Computed values

With PBE, we obtain for AgAuPd2In8 (P422) (remark: doubtful) a DOS near E_F (about ±0.4 eV) of 0.368 states/eV per atom. With PBEsol, we obtain for Nb₃WO₈ (P2/m) (-2% uniaxial strain parallel to [010]) a DOS near E_F (about ±0.4 eV) of 0.410 states/eV per atom and a tension-positive uniaxial stress of -6.552 GPa. Calculations on HfW₂Mo₃C₆ (P3m1) with revTPSS yield a DOS near E_F (about ±0.4 eV) of 0.337 states/eV per atom. Calculations on Ti3CrMo2N6 (P-6) (+1.5% biaxial strain in the (0001) plane) with LAK yield a DOS near E_F (about ±0.4 eV) of 0.233 states/eV per atom, a spin polarization around the Fermi energy of 34.33 % and a maximum spin magnetic moment on a single atom of 1.827 μB. Calculations on Ta₅HfC₃Si₃ (Cm) with PBE yield a DOS near E_F (about ±0.4 eV) of 0.397 states/eV per atom. With PBE, we obtain for HfZr₄Se₁₀ (R-3m) (remark: doubtful) a DOS near E_F (about ±0.4 eV) of 0.346 states/eV per atom. With BLYP, we obtain for ZrTiAs₂ (P-6m2) (P-6m2 ordering, 9% unlike pairs) a DOS near E_F (about ±0.4 eV) of 0.559 states/eV per atom and a total energy minus that of the P-6m2 configuration in which 27% of pairs are unlike of 2.595 meV/atom. With revTPSS, we obtain for Sn₃V₂S₂Se₈ (P3m1) a DOS near E_F (about ±0.4 eV) of 0.404 states/eV per atom, a spin polarization around the Fermi energy of 72.63 % and a maximum spin magnetic moment on a single atom of 1.380 μB. With r²SCAN+rVV10, we obtain for HfZr₂Nb₂O₁₀ (R-3m) (under biaxial strain of +2% in the (0001) plane) (remark: doubtful) a DOS near E_F (about ±0.4 eV) of 0.515 states/eV per atom. Calculations on PbSi₃C₂Ge₂ (Pm) (+2% uniaxial strain parallel to [001]) with PBE yield a DOS near E_F (about ±0.4 eV) of 0.202 states/eV per atom. Calculations on ZrW₅N₆ (P-31m) (-1% uniaxial strain parallel to [1-100]) with PBE yield a DOS near E_F (about ±0.4 eV) of 0.432 states/eV per atom, an E(ε) − E(0) of 1.306 meV/atom and a tension-positive uniaxial stress of -3.975 GPa. Calculations on HfZrTi2Se8 (Pmm2) (+2% biaxial strain in the (001) plane) with PBE+rVV10L (remark: doubtful: the average over energy may be far from the value at the Fermi level itself, and can even change the other way) yield a DOS near E_F (about ±0.4 eV) of 0.328 states/eV per atom.